DFT results

formula, symmetry, system, method, remark, result, lab value
Cs2LiBiO3, No. 62, -, r²SCAN, -, "lattice thermal conductivity along the most conductive direction at 300 K (BTE, r2SCAN) 1.09 W/(m K)", -
PtGeS, P213, -, G₀W₀@r²SCAN, -, G0W0 Fermi surface complexity factor for electrons 5.4; smallest principal electron effective mass (G₀W₀) 2.10 m₀; largest principal electron effective mass (G₀W₀) 2.10 m₀; assured G₀W₀ conduction-band complexity factor 3.9; assured conduction-band density of states effective mass in the G0W0 approximation 2.80 m₀, -
BaCa2Ge3O9, No. 2, -, r²SCAN, -, V/N 14.3 Å^3/atom, -
CuB4As3S2, No. 119, -, HSE06, -, calculated minimum direct energy gap 1.18 eV, -
C11b molybdenum disilicide, -, -, Boltzmann equation in r²SCAN, "without scattering by electrons; metallic, and in good metals electrons carry most of the heat; the lattice part leaves out scattering by electrons, so may be too high", "electronic part of the thermal conductivity (WF law, r2SCAN, 300 K) 50.00 W/(m K); max-to-min anisotropy ratio of the phonon thermal conductivity at 300 K from r²SCAN BTE calculations 1.28; lattice thermal conductivity along the least conductive direction at 300 K (BTE, r2SCAN) 36.24 W/(m K); average κL (r2SCAN, 300 K) 39.6 W/(m K)", thermal conductivity 48.5 W/(m K) (293 K)
LiSiBO4, No. 82, -, r²SCAN, -, bulk elastic modulus 102 GPa, -
V3B7, P6/m, (12-31) surface, r²SCAN, -, E_surf 2.64 J m⁻², -
TlBa2NbO6, R-3m, (11-23) surface, r²SCAN, perhaps lowered by a distortion, E_surf 0.84 J m⁻², -